Computed values

Within GGA-PBEsol, FeSb₂S₄ [Pnma, orthorhombic] (at p = 6 GPa) (remark: doubtful) is found to have a maximum first-shell Fe–neighbour separation r_max of 2.302 angstrom and a volume change of -7.481 %.
Within r²SCAN, ordered Sc₀.₈Ga₀.₂N [Immm, orthorhombic] (at the lattice parameters of Sc₄InN₅) is found to have a shear sound speed (polycrystalline) of 5.098 km s⁻¹ and an elastic-constant Debye temperature TD of 740.8 K.